DFT results

r²SCAN run on cubic Lu3PS3 (Pm-3m, No. 221) finished: modulus of rigidity (G) = 62 GPa, Young's modulus E = 151 GPa